Calculated properties

Q: What does DFT-PBEsol give for Cu₂HgSiSeS₂Te [Cm]?
A: The G_Hill is 24.59 GPa, the modulus of elasticity (Hill average) is 65.92 GPa, the polycrystalline Poisson's ratio ν (Hill average) is 0.341, the speed of sound (longitudinal, polycrystalline) is 4.109 km s⁻¹ and the transverse wave speed cT in a polycrystalline solid is 2.021 km s⁻¹.

Q: What does SevenNet-0 (machine-learned potential) give for AlB₃N₃P [Amm2]?
A: The G_Hill is 45.09 GPa, the modulus of elasticity (Hill average) is 120.9 GPa, the polycrystalline Poisson's ratio ν (Hill average) is 0.341, the speed of sound (longitudinal, polycrystalline) is 7.758 km s⁻¹, the transverse wave speed cT in a polycrystalline solid is 3.813 km s⁻¹ and the Debye temperature (elastic) is 616.0 K.

Task: estimate the PET-OMAD-S (machine-learned potential) result for Pt₆GeSi₂ [Cmmm].
Answer: G_Hill 56.69 GPa, modulus of elasticity (Hill average) 155.9 GPa, highest Gamma-point phonon wavenumber of the calculated cell 399.6 1/cm, energy per atom referenced to the Fmmm atomic arrangement -4.575 meV/atom, polycrystalline Poisson's ratio ν (Hill average) 0.375 and speed of sound (longitudinal, polycrystalline) 4.307 km s⁻¹

Task: estimate the PET-OMat-S (machine-learned potential) result for WFe₂Ni₅ [I4/mmm].
Answer: G_Hill 88.04 GPa, modulus of elasticity (Hill average) 229.8 GPa, elastic tensor component C11 330.5 GPa, elastic tensor component C12 93.14 GPa, elastic tensor component C13 157.3 GPa and elastic tensor component C33 297.6 GPa

Q: What does PET-OMat-S (machine-learned potential) give for InB₆N₄P₃ [Imm2]?
A: The G_Hill is 143.6 GPa, the modulus of elasticity (Hill average) is 347.7 GPa, the polycrystalline Poisson's ratio ν (Hill average) is 0.210, the empirical Vickers hardness estimate is 21.69 GPa, the speed of sound (longitudinal, polycrystalline) is 9.784 km s⁻¹ and the transverse wave speed cT in a polycrystalline solid is 5.927 km s⁻¹.

Q: What does PET-MAD-S 1.6 (machine-learned potential) give for Pb₄SSe₂Te [Cccm]?
A: The G_Hill is 21.83 GPa, the modulus of elasticity (Hill average) is 56.60 GPa, the highest Gamma-point phonon wavenumber of the calculated cell is 161.7 1/cm, the energy per atom referenced to the I4̄m2 atomic arrangement is -7.963 meV/atom, the polycrystalline Poisson's ratio ν (Hill average) is 0.297 and the speed of sound (longitudinal, polycrystalline) is 3.101 km s⁻¹.

Q: What does DFT-PBEsol give for LiNiO₆I [P312]?
A: The G_Hill is 34.11 GPa, the modulus of elasticity (Hill average) is 88.48 GPa, the elastic tensor component C11 is 239.2 GPa, the elastic tensor component C12 is 86.86 GPa and the elastic tensor component C13 is 16.53 GPa.

Q: What does PET-OMat-S (machine-learned potential) give for Al₈P₅As₃ [Amm2] (in the Al₈P₅Sb₃ lattice)?
A: The G_Hill is 41.87 GPa, the modulus of elasticity (Hill average) is 97.67 GPa, the polycrystalline Poisson's ratio ν (Hill average) is 0.167, the speed of sound (longitudinal, polycrystalline) is 6.373 km s⁻¹, the transverse wave speed cT in a polycrystalline solid is 4.031 km s⁻¹ and the Debye temperature (elastic) is 457.8 K.